Relaxed structures from a DFT study of an O vacancy holding one H in amorphous In-Ti oxide (In:Ti = 5:1)

They can include metastable forms and reference structures, such as a clean host or a free molecule. Learned potentials proposed many of the starting structures, and made any amorphous part.

A periodic cell (HIn50O94Ti10, charge +1), relaxed in r2SCAN:
155
Lattice="12.6424 0 0 0 12.6424 0 0 0 12.6424" pbc="T T T"
O 9.993 8.78 0.123
In 0.339 0.331 0.244
O 6.361 2.953 0.196
O 5.973 12.573 0.332
Ti 0.468 6.532 0.507
In 11.761 9.827 0.457
O 0.936 10.92 0.48
O 11.303 5.968 0.552
O 8.46 1.289 0.658
O 4.87 7.444 0.694
O 8.309 10.895 0.794
In 3.92 0.203 0.938
O 0.755 4.593 0.859
Ti 6.545 6.608 0.924
In 6.051 10.455 0.932
In 8.287 3.547 1.15
O 8.51 5.724 1.056
In 11.759 3.252 1.22
In 9.889 12.465 1.247
O 0.065 8.164 1.328
O 3.875 10.655 1.469
O 2.099 6.502 1.668
O 1.893 0.457 1.783
O 11.641 1.122 1.781
O 3.259 3.797 1.754
In 3.315 8.329 1.824
O 7.015 8.534 1.816
In 9.064 9.314 2.045
In 5.268 3.319 2.142
In 7.051 0.627 2.187
O 10.824 10.691 2.224
O 5.954 5.465 2.336
Ti 1.93 4.785 2.426
In 10.196 5.817 2.445
O 10.128 3.593 2.473
In 1.928 11.057 2.521
O 4.936 1.095 2.594
O 7.262 2.704 2.826
O 10.261 7.866 3.03
O 6.306 11.197 2.988
O 9.009 0.248 3.184
O 0.51 3.388 3.21
O 12.314 5.809 3.231
O 1.847 9.044 3.33
In 0.03 7.869 3.455
In 0.687 1.268 3.576
O 4.371 8.153 3.695
In 6.258 9.153 3.821
In 10.004 2.041 3.872
O 0.525 11.82 3.869
O 8.841 5.697 3.98
O 8.437 9.72 4.131
O 2.238 5.035 4.162
O 5.023 3.472 4.256
In 11.442 10.86 4.281
O 3.153 11.343 4.278
In 4.935 12.362 4.251
In 5.702 5.829 4.459
Ti 0.216 4.707 4.728
In 8.908 7.681 4.717
O 6.795 0.498 4.846
O 11.643 1.392 4.887
O 2.409 1.499 4.854
O 6.842 7.504 4.885
In 8.275 11.686 4.867
In 6.812 2.621 5.044
O 11.913 8.997 5.005
In 3.273 9.326 5.072
In 3.213 3.394 5.27
O 8.846 2.706 5.423
O 11.292 4.276 5.519
O 0.601 6.608 5.51
O 5.294 10.133 5.562
O 10.163 11.615 5.693
O 6.904 4.687 5.839
In 9.083 4.804 5.774
O 4.126 5.387 5.945
In 2.368 12.401 6.035
O 1.302 3.986 6.277
O 9.774 6.882 6.424
O 4.549 12.524 6.415
In 2.28 6.103 6.663
In 11.79 7.656 6.655
O 2.277 10.321 6.724
In 11.161 0.437 6.756
O 0.472 12.405 6.836
O 7.685 10.931 6.922
Ti 5.843 11.005 7.113
O 3.209 7.99 7.152
O 6.517 2.367 7.273
O 3.928 3.11 7.39
In 5.54 4.646 7.459
In 11.414 3.66 7.569
O 5.759 6.772 7.647
O 10.189 1.918 7.771
O 10.729 9.093 7.799
O 9.3 4.433 7.869
O 11.718 5.742 7.959
In 4.881 1.284 8.069
In 8.295 2.594 8.204
Ti 2 9.305 8.206
In 8.763 9.618 8.17
In 2.038 3.294 8.272
O 0.638 8.049 8.309
O 5.739 9.55 8.293
Ti 4.756 7.953 8.354
O 2.724 0.808 8.503
O 0.16 2.275 8.485
O 1.99 5.403 8.614
In 9.762 6.397 8.664
O 5.595 12.041 8.718
O 11.192 12.101 8.899
In 0.703 12.469 8.851
O 8.204 7.763 8.95
O 6.276 4.679 9.397
O 3.322 9.379 9.483
O 0.96 10.431 9.478
In 0.267 6.157 9.623
In 11.587 9.328 9.659
O 4.91 7.336 10.095
O 9.619 10.274 10.057
In 4.98 10.667 10.137
O 5.242 1.828 10.226
O 11.672 4.06 10.198
In 6.929 6.546 10.213
O 11.081 7.286 10.222
O 8.254 2.68 10.314
O 1.858 2.954 10.339
Ti 12.548 2.426 10.439
Ti 10.227 12.449 10.443
O 9.126 5.332 10.514
O 8.467 12.611 10.513
In 3.102 1.052 10.564
O 10.851 1.634 10.614
O 0.902 0.474 10.797
Ti 9.82 3.58 10.763
In 5.444 3.825 11.121
H 12.397 9.379 11.329
O 3.513 11.704 11.273
In 2.032 10.217 11.394
O 3.657 4.831 11.544
O 1.139 6.505 11.471
O 6.286 10.032 11.531
In 7.088 1.165 11.577
In 8.36 9.685 11.613
In 3.631 6.875 11.683
O 7.803 7.647 11.807
In 9.734 6.739 12.02
O 6.28 5.599 12.09
O 11.024 11.892 12.132
O 0.301 2.413 12.334
O 3.436 1.833 12.421
In 2.268 3.55 12.362
O 2.649 8.566 12.399
O 10.01 3.523 12.491

A periodic cell (HIn50O94Ti10, charge +1), relaxed in HSE06:
155
Lattice="12.6424 0 0 0 12.6424 0 0 0 12.6424" pbc="T T T"
O 9.989 8.784 0.124
In 0.33 0.337 0.241
O 6.361 2.976 0.191
O 5.962 12.602 0.335
Ti 0.438 6.506 0.522
In 11.757 9.817 0.458
O 0.923 10.926 0.458
O 11.27 5.961 0.571
O 8.441 1.283 0.663
O 4.87 7.448 0.776
O 8.291 10.882 0.788
O 0.747 4.574 0.87
In 6.029 10.487 0.915
In 3.918 0.244 0.966
Ti 6.549 6.594 0.975
O 8.472 5.711 1.065
In 11.745 3.234 1.197
In 8.286 3.534 1.153
In 9.873 12.457 1.231
O 0.045 8.148 1.327
O 3.848 10.724 1.446
O 11.607 1.124 1.731
O 3.268 3.798 1.748
O 2.059 6.487 1.696
O 1.875 0.482 1.782
In 3.27 8.308 1.839
O 7.02 8.514 1.811
In 9.047 9.304 2.036
In 7.045 0.628 2.191
In 5.269 3.319 2.168
O 10.795 10.675 2.206
Ti 1.93 4.757 2.426
O 5.949 5.46 2.367
In 10.171 5.809 2.448
O 10.134 3.584 2.465
In 1.928 11.088 2.51
O 4.94 1.098 2.617
O 7.25 2.701 2.819
O 10.208 7.849 3.028
O 6.287 11.191 2.953
O 9.005 0.243 3.168
O 0.529 3.39 3.228
O 12.286 5.809 3.268
O 1.825 9.081 3.309
In 0.043 7.856 3.443
In 0.722 1.273 3.609
O 4.335 8.266 3.686
In 10.02 2.018 3.844
In 6.25 9.15 3.801
O 0.471 11.832 3.782
O 8.835 5.672 3.993
O 2.243 5.028 4.147
O 8.41 9.71 4.128
In 11.442 10.832 4.242
O 5.046 3.456 4.285
O 3.117 11.42 4.303
In 4.953 12.333 4.257
In 5.748 5.77 4.495
Ti 0.233 4.723 4.736
In 8.882 7.659 4.71
O 6.815 0.476 4.827
O 6.819 7.489 4.849
O 11.655 1.399 4.863
O 2.401 1.524 4.917
In 8.293 11.669 4.861
O 11.912 8.98 4.975
In 3.262 9.418 5.049
In 6.83 2.593 5.058
In 3.229 3.406 5.293
O 8.862 2.703 5.38
O 11.338 4.271 5.544
O 0.612 6.606 5.522
O 5.313 10.195 5.528
O 10.189 11.629 5.646
In 9.117 4.78 5.77
O 6.926 4.657 5.881
O 4.137 5.37 5.951
In 2.437 12.463 6.148
O 1.351 4.026 6.287
O 9.783 6.875 6.4
O 4.599 12.546 6.428
In 11.783 7.659 6.643
In 11.199 0.431 6.717
In 2.296 6.115 6.661
O 2.314 10.332 6.744
O 7.695 10.901 6.923
O 0.499 12.416 6.855
Ti 5.866 11.006 7.109
O 3.199 7.983 7.189
O 6.556 2.337 7.287
O 3.941 3.108 7.439
In 5.55 4.639 7.482
In 11.428 3.664 7.586
O 10.222 1.899 7.725
O 5.709 6.761 7.652
O 10.719 9.092 7.788
O 9.322 4.411 7.857
O 11.713 5.749 7.973
In 4.915 1.284 8.104
In 8.341 2.562 8.191
Ti 2.015 9.296 8.205
In 8.754 9.58 8.171
In 2.048 3.364 8.291
O 0.631 8.072 8.288
O 5.715 9.549 8.252
Ti 4.747 7.952 8.364
O 2.751 0.725 8.495
O 0.191 2.321 8.48
O 1.982 5.45 8.621
In 9.764 6.378 8.66
O 5.636 12.03 8.712
O 8.189 7.714 8.896
O 11.203 12.069 8.926
In 0.699 12.418 8.868
O 6.248 4.701 9.429
O 3.33 9.362 9.47
O 0.977 10.403 9.497
In 0.265 6.221 9.608
In 11.559 9.35 9.648
O 9.574 10.254 10.043
O 4.947 7.371 10.108
In 4.979 10.667 10.115
O 5.241 1.835 10.243
O 11.656 4.027 10.196
In 6.938 6.549 10.222
O 11.061 7.309 10.2
O 8.282 2.681 10.285
O 1.874 2.941 10.33
Ti 12.552 2.412 10.42
Ti 10.231 12.458 10.448
O 9.148 5.325 10.519
O 8.486 12.63 10.537
In 3.087 1.035 10.551
O 10.862 1.626 10.596
O 0.883 0.491 10.782
Ti 9.828 3.577 10.767
In 5.43 3.84 11.139
O 3.499 11.684 11.216
H 12.365 9.396 11.316
In 2.05 10.194 11.413
O 1.029 6.511 11.497
O 6.274 10.05 11.528
In 7.091 1.176 11.582
O 3.639 4.843 11.552
In 8.35 9.688 11.621
In 3.752 6.877 11.729
O 7.835 7.65 11.773
In 9.746 6.751 12.007
O 6.228 5.653 12.116
O 11.003 11.895 12.122
O 0.297 2.418 12.311
O 3.401 1.815 12.406
In 2.258 3.545 12.351
O 2.679 8.536 12.394
O 9.993 3.506 12.487

A periodic cell (HIn50O94Ti10, charge -1), relaxed in r2SCAN:
155
Lattice="12.6424 0 0 0 12.6424 0 0 0 12.6424" pbc="T T T"
O 9.933 8.745 0.133
In 0.308 0.294 0.245
O 6.329 2.949 0.218
In 11.764 9.783 0.166
O 0.933 10.892 0.439
O 5.965 12.585 0.39
Ti 0.444 6.513 0.522
O 11.285 5.917 0.593
O 4.834 7.375 0.613
O 8.434 1.286 0.709
O 8.284 10.892 0.836
O 0.724 4.563 0.874
Ti 6.509 6.623 0.881
In 3.899 0.202 0.966
In 6.024 10.472 1.009
O 8.507 5.698 1.088
In 11.735 3.227 1.245
In 8.268 3.544 1.165
O 12.637 8.161 1.259
In 9.868 12.441 1.274
O 3.877 10.688 1.455
O 2.01 6.471 1.732
O 1.856 0.405 1.798
O 11.643 1.092 1.827
O 3.226 3.805 1.769
In 3.32 8.203 1.849
O 6.964 8.556 1.84
In 9.082 9.316 2.054
In 5.243 3.354 2.154
O 10.871 10.67 2.176
In 7.029 0.657 2.259
O 5.93 5.483 2.339
O 10.113 3.562 2.508
Ti 1.869 4.742 2.471
In 10.188 5.778 2.475
In 1.923 10.979 2.48
O 4.898 1.127 2.604
O 7.237 2.746 2.843
O 10.26 7.841 3.018
O 6.257 11.187 3.105
O 8.998 0.231 3.216
O 0.488 3.378 3.238
O 12.292 5.814 3.293
O 1.825 8.977 3.302
In 12.58 7.902 3.396
In 0.679 1.258 3.553
O 4.387 8.038 3.692
In 10.002 2.022 3.913
In 6.249 9.153 3.88
O 8.861 5.692 4.022
O 0.612 11.779 3.969
O 8.453 9.712 4.121
O 2.221 5.017 4.196
In 11.422 10.897 4.236
O 3.23 11.206 4.206
O 4.99 3.483 4.267
In 4.863 12.456 4.292
In 5.674 5.865 4.455
In 8.946 7.69 4.742
O 6.761 0.579 4.756
O 2.454 1.419 4.802
Ti 0.216 4.759 4.824
O 11.638 1.311 4.879
O 6.879 7.497 4.883
In 8.207 11.68 4.897
O 11.84 9.007 4.985
In 6.803 2.675 5.054
In 3.253 9.185 5.075
In 3.188 3.363 5.291
O 8.841 2.72 5.445
O 11.306 4.244 5.59
O 0.588 6.588 5.596
O 5.209 9.891 5.731
O 10.139 11.606 5.673
O 6.902 4.711 5.837
In 9.102 4.817 5.823
In 2.209 12.196 5.821
O 4.121 5.407 5.948
O 1.314 3.942 6.31
O 9.82 6.878 6.435
O 4.456 12.42 6.43
O 1.986 10.121 6.496
In 2.301 6.13 6.742
In 11.805 7.766 6.719
In 11.129 0.39 6.787
O 7.558 10.946 6.809
O 0.472 12.465 6.85
O 3.311 7.942 7.175
Ti 5.722 10.899 7.21
O 6.506 2.363 7.269
O 3.941 3.123 7.371
In 5.524 4.697 7.448
O 5.863 6.819 7.606
In 11.416 3.653 7.658
O 10.176 1.898 7.777
O 9.303 4.417 7.911
In 4.855 1.264 8.04
O 11.757 5.74 8.008
O 10.623 9.011 7.982
In 8.28 2.564 8.211
Ti 2.127 9.361 8.16
In 8.565 9.545 8.24
In 2.055 3.244 8.309
O 0.71 8.079 8.263
Ti 4.968 8.113 8.285
O 0.157 2.246 8.525
O 6.36 9.492 8.47
O 3.992 10.017 8.451
O 2.735 0.951 8.575
O 2.017 5.362 8.652
In 9.839 6.37 8.729
O 5.758 12.133 8.711
O 11.196 12.094 8.911
In 0.728 12.52 8.85
O 8.271 7.625 9.072
O 6.191 4.696 9.398
O 1.356 10.58 9.35
In 0.357 6.307 9.595
In 11.476 9.339 9.889
O 4.932 7.491 10.031
H 2.585 8.547 10.006
O 9.436 10.3 10.08
In 5.087 10.784 10.127
O 11.594 4.001 10.181
In 6.908 6.524 10.224
O 5.217 1.825 10.268
O 8.201 2.688 10.317
O 11.11 7.203 10.335
O 1.81 2.986 10.39
Ti 10.183 12.439 10.439
O 8.435 0.029 10.525
Ti 12.52 2.414 10.479
In 3.091 1.04 10.618
O 10.814 1.605 10.627
O 9.098 5.289 10.575
O 0.885 0.483 10.812
Ti 9.786 3.55 10.79
In 5.407 3.821 11.13
O 3.521 11.662 11.255
In 2.041 10.126 11.359
O 3.652 4.89 11.543
O 1.169 6.452 11.501
In 3.53 6.966 11.527
In 7.059 1.181 11.616
O 6.222 10.041 11.607
In 8.275 9.648 11.659
O 7.726 7.613 11.894
O 6.307 5.547 12.08
In 9.698 6.694 12.065
O 10.977 11.934 12.145
O 0.262 2.385 12.364
In 2.258 3.602 12.364
O 3.39 1.842 12.466
O 9.993 3.475 12.524
O 2.605 8.55 12.536

A periodic cell (HIn50O94Ti10, charge -1), relaxed in HSE06:
155
Lattice="12.6424 0 0 0 12.6424 0 0 0 12.6424" pbc="T T T"
O 9.918 8.744 0.138
In 11.75 9.779 0.111
In 0.29 0.291 0.234
O 6.335 2.96 0.226
O 0.917 10.895 0.402
O 5.966 12.619 0.405
Ti 0.429 6.496 0.499
O 11.274 5.931 0.617
O 8.431 1.28 0.719
O 4.814 7.32 0.661
O 0.724 4.566 0.825
O 8.275 10.885 0.834
Ti 6.497 6.612 0.893
In 3.905 0.258 1.008
In 6.003 10.508 0.995
O 8.497 5.683 1.1
In 8.274 3.531 1.176
O 12.631 8.163 1.2
In 11.748 3.195 1.257
In 9.858 12.425 1.271
O 3.866 10.781 1.432
O 1.954 6.454 1.741
O 1.834 0.424 1.778
O 11.611 1.063 1.796
O 3.228 3.81 1.774
In 3.264 8.161 1.844
O 6.949 8.563 1.82
In 9.066 9.316 2.051
In 5.249 3.361 2.177
O 10.85 10.651 2.18
In 7.033 0.662 2.264
O 5.936 5.471 2.36
In 1.912 11.012 2.441
O 10.119 3.55 2.508
Ti 1.836 4.691 2.453
In 10.174 5.757 2.486
O 4.911 1.136 2.642
O 7.233 2.739 2.846
O 10.225 7.827 3.008
O 0.481 3.345 3.118
O 6.255 11.183 3.081
O 8.99 0.219 3.212
O 1.783 9.017 3.242
In 12.519 7.942 3.307
O 12.269 5.845 3.362
In 0.685 1.265 3.551
O 4.341 8.147 3.655
In 6.237 9.144 3.849
In 10.006 1.997 3.892
O 0.593 11.791 3.926
O 8.86 5.675 4.038
O 8.429 9.691 4.119
O 2.178 4.972 4.174
In 11.437 10.891 4.219
O 3.197 11.285 4.183
O 5.015 3.477 4.295
In 4.905 12.414 4.3
In 5.732 5.793 4.476
In 8.918 7.669 4.735
O 6.785 0.553 4.774
O 2.409 1.464 4.831
O 6.851 7.48 4.841
O 11.643 1.32 4.863
Ti 0.245 4.868 4.891
In 8.224 11.655 4.906
O 11.864 8.994 4.955
In 3.231 9.289 4.995
In 6.824 2.646 5.075
In 3.2 3.374 5.307
O 8.86 2.729 5.407
O 11.363 4.259 5.631
O 10.163 11.618 5.646
O 0.609 6.568 5.69
O 5.203 9.951 5.679
In 9.146 4.798 5.824
O 6.927 4.684 5.876
O 4.132 5.407 5.934
In 2.246 12.248 5.851
O 1.377 3.977 6.343
O 9.834 6.882 6.407
O 4.445 12.444 6.421
O 2.044 10.122 6.491
In 11.786 7.791 6.715
In 11.154 0.395 6.763
In 2.346 6.111 6.8
O 7.551 10.909 6.801
O 0.49 12.459 6.86
Ti 5.723 10.869 7.208
O 6.545 2.329 7.282
O 3.291 7.91 7.306
O 3.969 3.139 7.397
In 5.536 4.699 7.463
O 5.813 6.813 7.625
O 10.192 1.895 7.741
In 11.428 3.656 7.684
O 9.319 4.405 7.904
In 4.872 1.266 8.046
O 11.747 5.745 8.045
O 10.594 9.018 7.972
In 8.31 2.553 8.222
Ti 2.142 9.352 8.161
In 8.54 9.506 8.248
In 2.07 3.251 8.326
O 0.681 8.127 8.259
Ti 4.949 8.098 8.331
O 6.359 9.467 8.441
O 4.024 10.01 8.438
O 0.169 2.263 8.531
O 2.752 0.97 8.581
O 2.003 5.364 8.693
O 5.766 12.121 8.675
In 9.842 6.341 8.755
O 11.196 12.095 8.923
In 0.722 12.499 8.858
O 8.256 7.568 9.039
O 1.404 10.588 9.345
O 6.177 4.702 9.418
In 0.363 6.367 9.586
In 11.423 9.339 9.88
H 2.589 8.558 9.977
O 4.946 7.491 10.071
O 9.383 10.271 10.073
In 5.095 10.801 10.11
O 11.582 3.964 10.193
In 6.912 6.513 10.239
O 5.234 1.82 10.283
O 8.23 2.689 10.313
O 11.096 7.212 10.34
O 1.805 2.978 10.396
Ti 10.188 12.456 10.442
O 8.455 0.042 10.542
Ti 12.53 2.399 10.477
In 3.096 1.03 10.616
O 10.821 1.596 10.629
O 9.123 5.275 10.6
O 0.878 0.49 10.8
Ti 9.8 3.539 10.817
In 5.411 3.817 11.143
O 3.525 11.657 11.2
In 2.061 10.134 11.353
O 3.655 4.878 11.55
O 1.154 6.49 11.499
In 7.073 1.187 11.63
In 3.559 6.946 11.551
O 6.22 10.074 11.602
In 8.259 9.641 11.676
O 7.725 7.605 11.891
O 6.298 5.555 12.1
In 9.69 6.692 12.082
O 10.958 11.928 12.137
O 0.254 2.372 12.356
In 2.26 3.59 12.355
O 3.384 1.837 12.455
O 9.997 3.461 12.539
O 2.671 8.567 12.512

A periodic cell (HIn50O94Ti10, charge +1), relaxed in r2SCAN:
155
Lattice="12.6424 0 0 0 12.6424 0 0 0 12.6424" pbc="T T T"
O 9.954 8.684 0.109
In 11.757 9.766 0.129
In 0.293 0.325 0.223
O 6.342 2.916 0.244
O 5.964 12.55 0.331
O 0.902 10.909 0.411
Ti 0.455 6.5 0.505
O 11.291 5.853 0.649
O 8.457 1.256 0.66
O 4.83 7.387 0.687
O 8.315 10.855 0.775
O 0.766 4.574 0.892
Ti 6.501 6.591 0.931
In 6.045 10.433 0.928
In 3.914 0.181 0.953
In 11.73 3.294 1.22
In 8.264 3.504 1.176
O 8.486 5.673 1.158
O 12.636 8.148 1.213
In 9.886 12.419 1.262
O 3.854 10.638 1.411
O 2.04 6.516 1.681
O 1.859 0.43 1.751
O 11.641 1.132 1.799
O 3.247 3.81 1.827
In 3.284 8.33 1.787
O 7.004 8.523 1.815
In 9.098 9.296 2.029
O 10.888 10.649 2.148
In 7.042 0.586 2.174
In 5.259 3.288 2.184
O 5.945 5.428 2.367
O 10.107 3.571 2.494
Ti 1.908 4.798 2.489
In 10.201 5.767 2.539
In 1.881 11.031 2.465
O 4.936 1.071 2.606
O 7.281 2.642 2.872
O 10.259 7.838 3.043
O 6.308 11.196 2.977
O 8.996 0.198 3.19
O 0.514 3.435 3.254
O 12.309 5.835 3.313
O 1.782 9.034 3.265
In 12.578 7.914 3.376
In 0.668 1.302 3.506
O 4.359 8.179 3.637
In 6.264 9.138 3.801
In 9.951 2.009 3.851
O 0.586 11.833 3.95
O 8.853 5.684 4.067
O 8.454 9.698 4.112
O 2.25 5.079 4.216
In 11.457 10.857 4.217
O 3.189 11.276 4.166
O 5.047 3.417 4.295
In 4.943 12.348 4.273
In 5.764 5.782 4.476
O 11.63 1.399 4.82
O 2.393 1.487 4.783
Ti 0.229 4.744 4.826
In 8.917 7.682 4.762
O 6.844 7.499 4.885
In 8.292 11.645 4.886
O 6.794 0.438 4.951
O 11.884 8.995 5.01
In 3.277 9.289 5.034
In 6.832 2.571 5.093
In 3.215 3.368 5.267
O 8.874 2.667 5.466
O 5.309 10.125 5.541
O 11.315 4.282 5.633
O 0.602 6.588 5.616
O 10.205 11.595 5.675
In 9.114 4.772 5.845
In 2.239 12.298 5.809
O 6.941 4.646 5.874
O 4.186 5.388 5.94
O 1.341 3.955 6.299
O 4.445 12.485 6.398
O 9.784 6.915 6.488
In 2.357 6.122 6.646
O 2.199 10.262 6.603
In 11.174 0.481 6.665
In 11.822 7.712 6.724
O 0.466 12.455 6.838
O 7.712 10.891 6.902
O 3.311 8.009 7.11
Ti 5.864 10.991 7.084
O 6.541 2.321 7.304
O 3.968 3.112 7.357
In 5.559 4.637 7.475
In 11.418 3.67 7.685
O 5.847 6.76 7.674
O 10.218 1.852 7.824
O 9.328 4.395 7.94
In 4.858 1.258 8.026
O 11.718 5.802 8.05
O 10.764 9.009 8.032
In 8.311 2.516 8.246
Ti 2.054 9.322 8.174
In 8.753 9.591 8.207
In 2.09 3.265 8.286
O 0.772 8.029 8.32
Ti 4.822 7.952 8.345
O 5.822 9.544 8.28
O 0.186 2.274 8.514
O 2.742 0.971 8.576
O 2.093 5.386 8.593
In 9.778 6.411 8.71
O 5.594 12.037 8.676
In 0.777 12.618 8.826
O 11.274 12.017 9.02
O 8.246 7.758 9.079
O 6.247 4.648 9.421
O 3.405 9.368 9.44
O 1.15 10.573 9.384
In 0.417 6.179 9.593
In 11.627 9.93 9.721
O 4.924 7.304 10.087
O 9.418 10.394 10.056
In 5.013 10.679 10.116
O 5.248 1.813 10.247
O 11.648 4.066 10.168
In 6.926 6.487 10.24
O 8.216 2.745 10.344
O 8.407 0.136 10.38
O 1.829 3.034 10.386
Ti 10.155 12.568 10.444
Ti 12.574 2.48 10.482
O 9.084 5.352 10.531
O 11.152 7.018 10.51
In 3.136 1.092 10.619
O 10.82 1.691 10.599
H 11.409 7.931 10.736
O 0.919 0.526 10.811
Ti 9.793 3.589 10.766
In 5.436 3.798 11.151
O 3.555 11.736 11.259
In 2.083 10.253 11.357
O 1.202 6.449 11.482
O 6.259 9.993 11.533
In 7.046 1.17 11.59
O 3.672 4.821 11.578
In 3.602 6.869 11.642
In 8.318 9.584 11.608
O 7.722 7.575 11.897
O 6.296 5.529 12.131
O 10.955 11.984 12.102
In 9.628 6.596 12.186
O 0.266 2.425 12.357
In 2.279 3.57 12.42
O 2.648 8.578 12.354
O 3.453 1.86 12.478
O 9.97 3.531 12.498

A periodic cell (HIn50O94Ti10, charge +1), relaxed in HSE06:
155
Lattice="12.6424 0 0 0 12.6424 0 0 0 12.6424" pbc="T T T"
O 9.941 8.683 0.119
In 11.75 9.753 0.107
In 0.285 0.328 0.224
O 6.346 2.936 0.239
O 5.95 12.578 0.343
O 0.888 10.915 0.399
Ti 0.442 6.479 0.502
O 8.444 1.252 0.675
O 11.28 5.849 0.659
O 4.816 7.369 0.731
O 8.305 10.849 0.78
O 0.764 4.562 0.887
In 6.025 10.463 0.917
In 3.912 0.217 0.996
Ti 6.491 6.587 0.951
In 11.721 3.283 1.205
In 8.263 3.501 1.178
O 8.473 5.669 1.156
O 12.624 8.133 1.187
In 9.873 12.41 1.264
O 3.833 10.698 1.392
O 2.002 6.503 1.693
O 1.84 0.441 1.754
O 11.626 1.135 1.779
O 3.252 3.813 1.827
In 3.246 8.31 1.791
O 6.993 8.524 1.802
In 9.085 9.294 2.028
In 7.037 0.592 2.179
In 5.263 3.298 2.202
O 10.866 10.64 2.155
O 5.947 5.428 2.382
O 10.11 3.569 2.483
Ti 1.902 4.772 2.488
In 10.191 5.762 2.539
In 1.878 11.05 2.461
O 4.943 1.076 2.636
O 7.27 2.646 2.865
O 10.227 7.83 3.04
O 6.296 11.193 2.954
O 8.986 0.198 3.185
O 0.526 3.447 3.247
O 1.757 9.056 3.232
In 12.558 7.919 3.332
O 12.282 5.849 3.359
In 0.68 1.315 3.506
O 4.329 8.265 3.622
In 9.952 1.998 3.82
In 6.257 9.134 3.782
O 0.569 11.845 3.925
O 8.863 5.669 4.078
O 8.433 9.687 4.114
O 2.247 5.075 4.199
In 11.473 10.838 4.201
O 3.176 11.316 4.172
O 5.064 3.407 4.315
In 4.967 12.319 4.283
In 5.799 5.737 4.497
O 11.635 1.424 4.782
O 2.378 1.51 4.803
Ti 0.246 4.773 4.847
O 6.831 7.482 4.84
In 8.9 7.664 4.757
In 8.31 11.629 4.888
O 6.815 0.415 4.951
O 11.903 8.977 4.985
In 3.27 9.342 5.022
In 6.843 2.548 5.104
In 3.228 3.374 5.279
O 8.883 2.669 5.426
O 5.325 10.163 5.521
O 10.231 11.62 5.636
O 11.359 4.281 5.666
O 0.609 6.56 5.662
In 9.146 4.752 5.836
In 2.27 12.332 5.835
O 6.959 4.624 5.902
O 4.193 5.374 5.934
O 1.389 3.97 6.305
O 4.457 12.501 6.399
O 9.797 6.92 6.47
In 11.21 0.507 6.607
O 2.223 10.278 6.609
In 2.377 6.113 6.661
In 11.816 7.713 6.715
O 0.486 12.481 6.849
O 7.721 10.85 6.909
O 3.293 8.006 7.123
Ti 5.885 10.979 7.084
O 6.571 2.286 7.31
O 3.987 3.115 7.386
In 5.566 4.636 7.485
In 11.433 3.677 7.71
O 5.788 6.756 7.671
O 10.245 1.846 7.78
O 9.344 4.382 7.919
In 4.872 1.255 8.039
O 10.779 9.025 8.021
O 11.712 5.811 8.078
In 8.347 2.5 8.222
Ti 2.057 9.329 8.17
O 5.793 9.537 8.249
In 8.768 9.557 8.216
In 2.104 3.279 8.3
O 0.773 8.05 8.313
Ti 4.798 7.952 8.349
O 0.204 2.294 8.519
O 2.753 0.971 8.59
O 2.082 5.395 8.601
In 9.778 6.381 8.716
O 5.612 12.026 8.66
In 0.776 12.604 8.837
O 8.236 7.708 9.02
O 11.288 12.001 9.071
O 6.228 4.673 9.437
O 3.407 9.357 9.416
O 1.163 10.565 9.391
In 0.428 6.233 9.584
In 11.62 9.931 9.725
O 4.932 7.323 10.093
O 9.395 10.354 10.055
In 5.009 10.674 10.096
O 11.622 4.025 10.162
In 6.923 6.5 10.243
O 5.251 1.819 10.268
O 8.244 2.728 10.304
O 1.822 3.037 10.391
O 8.431 0.115 10.454
Ti 12.58 2.466 10.477
O 9.097 5.333 10.54
O 11.139 7.022 10.514
Ti 10.169 12.573 10.474
In 3.139 1.081 10.622
O 10.825 1.679 10.6
O 0.906 0.543 10.806
Ti 9.796 3.575 10.772
H 11.386 7.927 10.752
In 5.438 3.811 11.156
O 3.544 11.717 11.199
In 2.085 10.251 11.374
O 1.166 6.452 11.492
O 6.252 10.023 11.532
In 7.049 1.175 11.602
O 3.671 4.824 11.586
In 8.308 9.594 11.626
In 3.648 6.868 11.662
O 7.733 7.58 11.871
O 6.275 5.56 12.147
O 10.947 11.987 12.119
In 9.62 6.594 12.188
O 0.254 2.424 12.346
O 2.677 8.573 12.347
In 2.277 3.57 12.412
O 3.415 1.841 12.478
O 9.954 3.513 12.497
